Calculated properties

ordered Hf₀.₅Zr₀.₅O₂ (Pc), substitutional antimony on the hafnium site (Sb_Hf), polar orthorhombic phase, Hf and Zr in alternate (001) planes, charge -2, spin 1/2, about C1 symmetry, nucleus: Zr with 7 O at 2.08 to 2.29 Å, 3.33 Å from the atom with the most spin | PBEsol on HSE06 geometries (remark: not checked against measurements; this charge is never the stable one; a lower, rearranged state exists) | ⁹¹Zr quadrupole coupling constant CQ 23.4 MHz
m-ZrO₂, nitrogen in an interstitial position (Nᵢ), charge +2, spin 1/2, about C1 symmetry, nucleus: Zr with 7 O at 2.02 to 2.26 Å and 1 N at 2.61 Å, 2.61 Å from the atom with the most spin | PBEsol on HSE06 geometries | ⁹¹Zr quadrupole coupling constant CQ 39.2 MHz | site spin magnetisation (Voronoi-cell integration) 0.005 electrons